Calculated properties

Q: What does rev-vdW-DF2 give for CH3C(CH3)N on the mixed nickel/silicon-terminated NiSi (111) surface?
A: The shortest C–Si bond length between adsorbate and surface is 2.02 Å, the shortest N–Si bond length between adsorbate and surface is 1.79 Å, the d_C–C of the adsorbed species is 1.53 Å and the internal C-N bond length of the adsorbate is 1.49 Å.